With LAK with a full core hole on r2SCAN geometries, we obtain for an O atom (neighbours Ga at 1.92 Å (which has 4 O), Zn at 1.97 Å (4 O), In at 2.13 Å (5 O), Zn at 2.25 Å (5 O); 2.48 Å from the defect) at an O vacancy (charge 0; the missing O was bonded to 3 In and 1 Ga; nearest metals Ga at 1.8 Å, In at 2.0 Å, In at 2.3 Å, In at 2.6 Å and Ga at 3.6 Å) in amorphous InGaZnO4 (1 eV smearing, energy calibration from the experimental ZnO peak position) (remark: not checked against measurements; a learned potential made the glass; it may ionize in a larger cell) a peak cross-section of the O K-edge absorption (1st of 2 peaks) of 1.01 Mb and a peak cross-section of the O K-edge absorption (2nd of 2 peaks) of 0.53 Mb.